According to GW (G0W0@PBE), cubic CaCl2 (#225) (lattice fixed to that of SrCl2) has a calculated minimum direct band gap of 7.385 eV. Experiment gives unstrained CaCl2 (Pnnm) a band gap of 10.5 eV (single crystal, XPS and quantum yield). At the r2SCAN level, Sn3C2Ge (I-4m2) (+2% uniaxial strain along [110]) shows a calculated bandgap energy of 0.0 eV. At the PBE level, monoclinic PdNi3Sn4 (#6) (biaxial ε∥ = +3%, (100) plane) shows a calculated bandgap energy of 0.0 eV. At the GLLB-SC level, SnGeSe2 (Pmc21) (+1% uniaxial strain along [100]) shows a harmonic mean of the directional hole effective masses of 0.400 mₑ. At the PBE0@PBE level, LiTaO3 (R-3c) shows a calculated minimum direct band gap of 5.792 eV. Experiment gives LiTaO3 (R3c) a smallest direct gap of 4.9 eV (298 K). According to PBEsol, trigonal CdHgSTe (#156) (biaxial ε∥ = -1%, (0001) plane) has a lowest zone-centre optic mode frequency (negative when imaginary) of 19.95 cm^-1. At the vdW-DF-C09 level, IrO2 (Pa-3) shows a bulk modulus of 333 GPa. According to MACE-MPA-0 (machine-learned potential), tetragonal Sr2HfNbO6 (#123) (remark: without LO-TO splitting) has an ω_max(Γ) of 689 cm^-1. According to PBE, rhombohedral NaLiBi2O6 (#155) (remark: doubtful) has a harmonic mean of the directional hole effective masses of 3.639 mₑ. At the r2SCAN+D3(BJ) level, orthorhombic Zn3CTe (#47) (pressure: 4 GPa) shows a DOS near EF (about ±0.2 eV) of 0.197 states/eV per atom. At the HSE03 level, MgCdZnO3 (Cm) shows a calculated bandgap energy of 2.2 eV. At the rev-vdW-DF2 level, orthorhombic BN (#42) (+2% axial strain in the [010] direction) shows a longest N–neighbour distance in the first coordination sphere of 1.449 Å and a ⟨ε⊥⟩ of 0.002 %. According to HSE06@PBE, Cs2Se3 (Cmc21) has a calculated bandgap energy of 1.5 eV. According to PET-OMat-S (machine-learned potential), monoclinic TiSnS2Se2 (#8) has a bulk modulus of 34 GPa. At the PBE level, monoclinic Ir4Pd4GeSi7 (#6) shows a DOS near EF (about ±0.4 eV) of 0.259 states/eV per atom. According to PBEsol, tetragonal Ga3PSb2 (#119) has a heat of formation of -0.2 eV atom⁻¹.